Computed values

Crystal; System; Functional; Solute-to-nearest-Al distance for the Co solute [angstrom]; Solute-to-nearest-Ir distance for the Co solute [angstrom]; net atomic charge of the Co solute (Bader) [e]; Hirshfeld magnetic moment of the Co solute [μ_B]; Voronoi volume VV of solute Co [Å^3]
Co substituting for Al at the Σ3 (112)[1-10] symmetric tilt grain boundary in CsCl-type IrAl; most stable site, one solute atom per 0.88 nm²; r²SCAN; 2.44; 2.61; 0.22; 1.84; 14.1